DFT results

According to PBEsol, monoclinic In₂P₃ (C2/m) has a V/N of 23 Å3/atom.

According to LAK, rhombohedral InBP₂ (R3m) has a V/N of 19 Å3/atom.

At the r2SCAN+D3(BJ) level, orthorhombic AlB₇As₈ (Fmm2) shows a V/N of 19 Å3/atom.

According to r2SCAN+rVV10, zinc-blende GeC (F-43m) has a V/N of 12 Å3/atom.

At the PBE level, HoCo5Ga (Pnma) shows a V/N of 13 Å3/atom.

At the EAM (force field) level, hexagonal FePtNi₂ (P-6m2) (uniaxially strained by -1.2% along [1-100]) shows a V/N of 12 Å3/atom.

According to vdW-DF-cx, Ta4WN4Cl4 (P3m1) (at 2 GPa) has a V/N of 16 Å3/atom.

According to PBE, Ca3Cu2O4Cl2 (I4/mmm) (+1.2% uniaxial strain along [001]) has a V/N of 15 Å3/atom.